## amorphous In-Zn oxide (In:Zn = 2:1), O atom (bonded to 2 In and 2 Zn; 3.54 Å from the defect) (the higher in coupling of 2 such) at an O vacancy holding two H (charge +2; as one H on metal and a hydroxyl; the missing O was bonded to 4 In; nearest metals In at 2.1 Å, In at 2.3 Å, In at 2.3 Å, In at 2.7 Å and Zn at 3.7 Å)
HSE06 on r²SCAN geometries results
remark: such values missed their lab check; a learned potential made the glass
¹⁷O quadrupole coupling constant (C_Q): 1.89 MHz

## amorphous 2:1:1 indium-gallium-zinc oxide, O atom (bonded to 1 In and 2 Ga; 2.70 Å from the defect) at an O vacancy holding one H (charge +1; as H on metal; the missing O was bonded to 3 In; nearest metals In at 1.9 Å, In at 2.1 Å, In at 2.3 Å, In at 3.1 Å and Ga at 3.3 Å)
r2SCAN results
remark: such values missed their lab check; a learned potential made the glass
¹⁷O quadrupole coupling constant (C_Q): 3.22 MHz
quadrupolar asymmetry: 0.45

## amorphous 3:2:1 indium-gallium-zinc oxide, O atom (bonded to 2 In and 1 Ga; 3.04 Å from the defect) at interstitial H (charge -1; as a hydroxyl; nearest metals Ga at 2.6 Å, Ga at 2.6 Å, In at 2.6 Å, Ga at 2.6 Å and In at 2.7 Å)
LAK on r²SCAN geometries results
remark: such values missed their lab check; a learned potential made the glass; it may ionize in a larger cell; metals trap two of the electrons, and in HSE06 such forms are almost never as stable as charge +1
¹⁷O quadrupole coupling constant (C_Q): 4.63 MHz

## amorphous 1:1:2 indium-gallium-zinc oxide, O atom (bonded to 1 Ga and 2 Zn; 3.22 Å from the defect) at an O vacancy (charge +2; the missing O was bonded to 1 Ga and 3 Zn; nearest metals Zn at 2.1 Å, Zn at 2.3 Å, Ga at 2.9 Å, Zn at 2.9 Å and Zn at 3.4 Å)
LAK on r²SCAN geometries results
remark: such values missed their lab check; a learned potential made the glass
¹⁷O quadrupole coupling constant (C_Q): 4.43 MHz

## underdense amorphous InGaZnO$_4$ of density 4.75 g/cm³, O atom (bonded to 1 Ga and 2 Zn; 2.82 Å from the defect) at an O vacancy holding one H (charge -1; as H on metal; the missing O was bonded to 3 In; nearest metals In at 1.7 Å, In at 1.7 Å, In at 2.2 Å, Zn at 3.1 Å and Zn at 3.3 Å)
r2SCAN results
remark: such values missed their lab check; a learned potential made the glass; it may ionize in a larger cell; metals trap two of the electrons, and in HSE06 such forms are almost never as stable as charge +1
¹⁷O quadrupole coupling constant (C_Q): 5.47 MHz
quadrupolar asymmetry: 0.72

## amorphous In-Zn oxide (In:Zn = 1:5), O atom (bonded to 1 In and 3 Zn; 2.97 Å from the defect) at an O vacancy with one H 4.0 Å away (charge -1; as H on metal; the missing O was bonded to 4 Zn; the metals nearest to the vacant site are In at 1.9 Å, Zn at 2.0 Å, Zn at 2.0 Å, Zn at 2.0 Å and In at 3.2 Å)
r2SCAN results
remark: such values missed their lab check; a learned potential made the glass; it may ionize in a larger cell; metals trap two of the electrons, and in HSE06 such forms are almost never as stable as charge +1
¹⁷O quadrupole coupling constant (C_Q): -3.08 MHz
quadrupolar asymmetry: 0.29

## a-In-Zn-O (cation ratio In:Zn = 1:1), O atom (bonded to 4 In; 3.08 Å from the defect) at an O vacancy (charge +2; the missing O was bonded to 4 In; nearest metals In at 2.3 Å, In at 2.5 Å, In at 2.7 Å, In at 2.8 Å and Zn at 3.1 Å)
LAK on r²SCAN geometries results
remark: such values missed their lab check; a learned potential made the glass; includes a lasting rearrangement of the glass
¹⁷O quadrupole coupling constant (C_Q): 2.06 MHz

## amorphous 5:1:6 indium-gallium-zinc oxide, O atom (bonded to 1 In and 2 Zn; 3.83 Å from the defect) at an O vacancy (charge 0; the missing O was bonded to 1 In and 3 Zn; nearest metals In at 1.8 Å, Zn at 1.9 Å, Zn at 2.1 Å, Zn at 2.7 Å and Zn at 3.7 Å)
r2SCAN results
remark: such values missed their lab check; a learned potential made the glass
¹⁷O quadrupole coupling constant (C_Q): 4.01 MHz
quadrupolar asymmetry: 0.59

## amorphous In-Zn oxide (In:Zn = 5:1), O atom (bonded to 2 In and 2 Zn at 2.02 to 2.16 Å), defect-free, quenched sample 7
LAK on r²SCAN geometries results
remark: such values missed their lab check; a learned potential made the glass
¹⁷O quadrupole coupling constant (C_Q): 4.10 MHz

## amorphous 1:3:2 indium-gallium-zinc oxide, O atom (bonded to 1 Ga and 2 Zn; 3.31 Å from the defect) at interstitial H (charge +1; as a hydroxyl; nearest metals Ga at 2.3 Å, Zn at 2.4 Å, Zn at 2.4 Å, Ga at 2.7 Å and Zn at 2.7 Å)
LAK on r²SCAN geometries results
remark: such values missed their lab check; a learned potential made the glass
¹⁷O quadrupole coupling constant (C_Q): 3.89 MHz

## a-In-Zn-O (cation ratio In:Zn = 1:2), O atom (bonded to 2 In and 2 Zn; 2.77 Å from the defect) at an O vacancy holding two H (charge 0; as two H on metals; the missing O was bonded to 1 In and 3 Zn; nearest metals Zn at 1.9 Å, Zn at 2.0 Å, In at 2.1 Å, Zn at 2.7 Å and Zn at 2.9 Å)
HSE06 on r²SCAN geometries results
remark: such values missed their lab check; a learned potential made the glass; the sign means little, as η is near 1
¹⁷O quadrupole coupling constant (C_Q): 2.88 MHz

## amorphous 2:1:2 indium-gallium-zinc oxide, O atom (bonded to 2 In and 1 Zn; 3.33 Å from the defect) at two interstitial H from a split H2 (charge 0; as one H on metal and a hydroxyl; the metals nearest to either H are Zn at 1.6 Å, In at 2.7 Å, In at 2.8 Å, Zn at 2.8 Å and In at 3.1 Å)
HSE06 on r²SCAN geometries results
remark: such values missed their lab check; a learned potential made the glass
¹⁷O quadrupole coupling constant (C_Q): 6.13 MHz

## amorphous In-Ga oxide (In:Ga = 1:2), O atom (bonded to 3 Ga at 1.85 to 2.33 Å), defect-free, quenched sample 4
LAK on r²SCAN geometries results
remark: such values missed their lab check; a learned potential made the glass
¹⁷O quadrupole coupling constant (C_Q): 3.90 MHz

## amorphous In-Ga-Zn oxide (In:Ga:Zn = 3:1:1), O atom (bonded to 4 In; 3.61 Å from the defect) at an O vacancy (charge 0; the missing O was bonded to 2 In and 2 Zn; nearest metals In at 1.6 Å, In at 1.8 Å, Zn at 2.3 Å, Zn at 2.5 Å and Zn at 3.2 Å)
HSE06 on r²SCAN geometries results
remark: such values missed their lab check; a learned potential made the glass; includes a lasting rearrangement of the glass
¹⁷O quadrupole coupling constant (C_Q): -3.48 MHz

## a-Ga-Zn-O (cation ratio Ga:Zn = 5:1), O atom (bonded to 3 Ga and 1 Zn; 3.96 Å from the defect) at interstitial H (charge -1; as a hydroxyl; nearest metals Zn at 2.3 Å, Ga at 2.3 Å, Ga at 2.4 Å, Ga at 2.7 Å and Ga at 3.0 Å)
LAK on r²SCAN geometries results
remark: such values missed their lab check; a learned potential made the glass; metals trap two of the electrons; includes a lasting rearrangement of the glass
¹⁷O quadrupole coupling constant (C_Q): 2.75 MHz

## a-In-Ga-O (cation ratio In:Ga = 1:5), O atom (bonded to 3 Ga; 3.52 Å from the defect) at an O vacancy holding two H (charge +2; as one H on metal and a hydroxyl; the missing O was bonded to 3 Ga; nearest metals Ga at 1.9 Å, Ga at 1.9 Å, Ga at 3.1 Å, Ga at 3.8 Å and Ga at 3.9 Å)
LAK on r²SCAN geometries results
remark: such values missed their lab check; a learned potential made the glass
¹⁷O quadrupole coupling constant (C_Q): 3.97 MHz